Computed values

With PBE, we obtain for rutile O₂Sn [P4₂/mnm, #136] (+1% biaxial strain parallel to (001)) an energy relative to the unstrained cell of 1.717 meV/atom and a mean in-plane stress, positive in tension of 2.529 GPa. With PBE, we obtain for monoclinic GaIn₄PSb₄ [Cm, #8] (+2% biaxial strain in (010), no Poisson relaxation) an energy relative to the unstrained cell of 7.050 meV/atom and a mean in-plane stress, positive in tension of 1.857 GPa.